DFT (r2SCAN) gives the XPS Ag 3d signal of hexagonal silver aluminate (AgAlO₂) in P6₃/mmc, no. 194 (reference: silver, in space group 225) a binding energy below the valence band edge of 367.59 eV, a XPS binding energy shift of -0.71 eV, a core-level binding energy shift due to initial-state effects of -1.46 eV and a core-hole screening contribution to the binding energy shift of 0.75 eV.
hybrid DFT (HSE06) predicts that the XPS Lu 4d5/2 signal of C-type lutetium oxide has a binding energy below the valence band edge of 187.59 eV.
DFT (r2SCAN) gives the Mg 2p core level of Mg2SnGeP4 in I-4 (reference: magnesium, in space group 194) a binding energy below the valence band edge of 49.05 eV, a XPS binding energy shift of -0.45 eV, a core-level binding energy shift due to initial-state effects of -1.38 eV and a core-hole screening contribution to the binding energy shift of 0.92 eV.
DFT (r2SCAN) gives the Sr 3d core level of SrCu3Sn4O12 in Im-3 (reference: strontium, in space group 225) a binding energy below the valence band edge of 131.58 eV, a XPS binding energy shift of -2.62 eV, a core-level binding energy shift due to initial-state effects of -4.11 eV and a core-hole screening contribution to the binding energy shift of 1.49 eV.
hybrid DFT (HSE06) gives the O 1s core level of MnPO4 in Pnma a binding energy below the valence band edge of 527.95 eV.
DFT (r2SCAN) predicts that the XPS Cl 2p signal of tetragonal GaBiTeCl₄ in I4̄, no. 82 (reference: BiOCl, in space group 129) has a binding energy below the valence band edge of 196.88 eV, a XPS binding energy shift of 1.38 eV, a core-level binding energy shift due to initial-state effects of 0.95 eV and a core-hole screening contribution to the binding energy shift of 0.44 eV.
hybrid DFT (HSE06) gives the O 1s core level of NiSb2O6 in P42/mnm a binding energy below the valence band edge of 527.34 eV.
hybrid DFT (HSE06) gives the Ga 2p3/2 core level of GaAl7N8 in Cm a binding energy below the valence band edge of 1111.97 eV.
DFT (r2SCAN) gives the XPS Te 3d signal of cubic ordered Mg₀.₁₂₅Cd₀.₈₇₅Te in F4̄3m, no. 216 (reference: NiTe2, in space group 164) a binding energy below the valence band edge of 571.96 eV, a XPS binding energy shift of -0.66 eV, a core-level binding energy shift due to initial-state effects of -1.64 eV and a core-hole screening contribution to the binding energy shift of 0.98 eV.
DFT (r2SCAN) predicts that the XPS O 1s signal of orthorhombic Ga₄Bi₂O₉ in Pbam, no. 55 (reference: IrO2, in space group 136) has a binding energy below the valence band edge of 528.22 eV, a XPS binding energy shift of -1.78 eV, a core-level binding energy shift due to initial-state effects of -3.30 eV and a core-hole screening contribution to the binding energy shift of 1.52 eV.
DFT (r2SCAN) gives the XPS Sb 3d signal of stibnite antimony trisulfide (reference: antimony, in space group 166) a binding energy below the valence band edge of 528.57 eV, a XPS binding energy shift of 0.37 eV, a core-level binding energy shift due to initial-state effects of -0.38 eV and a core-hole screening contribution to the binding energy shift of 0.75 eV.
DFT (r2SCAN) gives the XPS O 1s signal of trirutile iron tellurate (reference: IrO2, in space group 136) a binding energy below the valence band edge of 528.62 eV, a XPS binding energy shift of -1.38 eV, a core-level binding energy shift due to initial-state effects of -2.47 eV and a core-hole screening contribution to the binding energy shift of 1.10 eV.